VCoPd$_6$ (P4/mmm, no. 123)
functional: DFT-r2SCAN
mean Bader basin volume (V): 9.9 Å³
mean Bader basin volume (Co): 11.3 Å³
mean Bader basin volume (Pd): 15.6 Å³

Mn$_3$SeI$_7$ (P3m1, no. 156)
functional: r2SCAN+U+rVV10
mean Bader basin volume (Mn): 12.6 Å³
mean Bader basin volume (Se): 31.9 Å³
mean Bader basin volume (I): 40.4 Å³

MgPd2Zn2 (P4/mbm)
functional: DFT-r2SCAN
mean Bader basin volume (Mg): 6.5 Å³
mean Bader basin volume (Pd): 21.7 Å³
mean Bader basin volume (Zn): 13.2 Å³

Ti$_4$CoNi$_3$ (Pmma, no. 51)
functional: DFT-r2SCAN
mean Bader basin volume (Ti): 10.1 Å³
mean Bader basin volume (Co): 16.7 Å³
mean Bader basin volume (Ni): 16.6 Å³

SrB$_2$Se$_4$ (P2$_1$/c, no. 14)
functional: DFT-r2SCAN
mean Bader basin volume (Sr): 20.5 Å³
mean Bader basin volume (B): 6.6 Å³
mean Bader basin volume (Se): 30.7 Å³

Rh$_2$PtSn (P4/mmm, no. 123)
functional: DFT-r2SCAN
mean Bader basin volume (Rh): 15.2 Å³
mean Bader basin volume (Pt): 17.6 Å³
mean Bader basin volume (Sn): 13.8 Å³

MgRh$_4$Si$_6$ (I-42m, no. 121)
functional: DFT-r2SCAN
mean Bader basin volume (Mg): 6.1 Å³
mean Bader basin volume (Rh): 20.1 Å³
mean Bader basin volume (Si): 14.3 Å³

Ru$_4$PtGa$_5$ (P4/mmm, no. 123)
functional: DFT-r2SCAN
mean Bader basin volume (Ru): 16.2 Å³
mean Bader basin volume (Pt): 18.6 Å³
mean Bader basin volume (Ga): 10.7 Å³

Mg$_6$Ga$_5$Sn (Immm, no. 71)
functional: DFT-r2SCAN
mean Bader basin volume (Mg): 6.9 Å³
mean Bader basin volume (Ga): 30.6 Å³
mean Bader basin volume (Sn): 36.7 Å³

RbCaSbS$_4$ (P2$_1$/m, no. 11)
functional: r2SCAN+rVV10
mean Bader basin volume (Rb): 28.4 Å³
mean Bader basin volume (Ca): 14.2 Å³
mean Bader basin volume (Sb): 17.7 Å³
mean Bader basin volume (S): 34.5 Å³

Na3SrEu2Sb2As (Amm2)
functional: r2SCAN+rVV10
mean Bader basin volume (Na): 10.2 Å³
mean Bader basin volume (Sr): 22.4 Å³
mean Bader basin volume (Eu): 25.0 Å³
mean Bader basin volume (Sb): 53.8 Å³
mean Bader basin volume (As): 51.0 Å³

BaIn3Ga (I4mm)
functional: DFT-r2SCAN
mean Bader basin volume (Ba): 29.2 Å³
mean Bader basin volume (In): 28.8 Å³
mean Bader basin volume (Ga): 24.9 Å³

Y$_2$O$_2$Te (I4/mmm, no. 139)
functional: DFT-r2SCAN
mean Bader basin volume (Y): 13.9 Å³
mean Bader basin volume (O): 13.3 Å³
mean Bader basin volume (Te): 41.5 Å³

La2MnScS6 (P21/c)
functional: DFT-r2SCAN
mean Bader basin volume (La): 20.5 Å³
mean Bader basin volume (Mn): 10.2 Å³
mean Bader basin volume (Sc): 10.0 Å³
mean Bader basin volume (S): 26.4 Å³

AcPtAl4Si2 (P4/mmm)
functional: DFT-r2SCAN
mean Bader basin volume (Ac): 24.2 Å³
mean Bader basin volume (Pt): 39.8 Å³
mean Bader basin volume (Al): 8.2 Å³
mean Bader basin volume (Si): 27.4 Å³

BaP$_3$NO$_{11}$ (P2$_1$/c, no. 14)
functional: DFT-r2SCAN
mean Bader basin volume (Ba): 25.5 Å³
mean Bader basin volume (P): 3.0 Å³
mean Bader basin volume (N): 5.9 Å³
mean Bader basin volume (O): 17.1 Å³